Compound & Symmetry & System & Theory & Surface energy [J/m²] \\
\hline
AuCu3-type Tl$_3$Y & - & (111) face & r2SCAN & 0.55 \\
triclinic In$_3$CuSe$_5$ & No. 1 & (01$\bar{1}$) face & r2SCAN & 0.44 \\